- α-quartz SiO2 in P3221, C on O's site next to interstitial H, in its lowest form at each charge: HSE06 (remark: the supercell may bias an open shell's anisotropy; not checked against measurements) defect level E(+1/0) − E_v, hydrostatic strain with ΔV/V₀ = -1.5% 1.576 eV, defect level E(+1/0) − E_v, hydrostatic strain with ΔV/V₀ = +1.5% 1.535 eV, defect level E(+1/0) − E_v, (001) biaxial strain of -2% 1.628 eV, defect level E(+1/0) − E_v in the most stable orientation, uniaxially stressed along [100] to -1% strain 1.575 eV, defect level E(+1/0) − E_v in the most stable orientation, uniaxially stressed along [100] to +1% strain 1.528 eV
- ferroelectric orthorhombic hafnium oxide, N incorporated on the O sublattice, most stable geometry for each charge state: HSE06 (remark: the supercell may bias an open shell's anisotropy; not checked against measurements) defect level E(+1/0) − E_v, hydrostatic strain with ΔV/V₀ = -1.5% 1.752 eV, defect level E(+1/0) − E_v, hydrostatic strain with ΔV/V₀ = +1.5% 1.872 eV, defect level E(+1/0) − E_v, (001) biaxial strain of -2% 1.745 eV, defect level E(+1/0) − E_v, (001) biaxial strain of +2% 1.880 eV, (+1/0) charge transition level above the VBM at -1% strain under uniaxial stress along [100] 1.833 eV, (+1/0) charge transition level above the VBM at +1% strain under uniaxial stress along [100] 1.788 eV